Calculated properties

Within OFR2, NbSiP (space group P4/nmm) (+3% shear strain between [001] and [110]) is found to have a N(E) within ~0.2 eV of E_F of 0.205 states/eV per atom, a strain energy E_s of 1.729 meV per atom and a shear stress τ of 1.673 GPa.
In3AlP2Sb2 (space group P3m1) (on the lattice of Ga3AlP2Sb2) was studied in r2SCAN+SOC, where its N(E) within ~0.2 eV of E_F equals 0.088 states/eV per atom.
Zn2STe (space group P3m1) (+3% uniaxial strain along [11-20]) was studied in DFT-PBEsol, where its min. optical phonon freq. at Γ (imag. as negative) equals 33.90 cm⁻¹.
Within LAK, Ir4Cu5Pd (space group P2/m) is found to have a N(E) within ~0.4 eV of E_F of 0.648 states/eV per atom.